Computed values

GeSnO<sub>4</sub> (P2<sub>1</sub>/c, No. 14)
functional: PBE
minimum first-shell distance around Sn: 2.057 Å
d<sub>max</sub> from Sn to its first coordination shell: 2.095 Å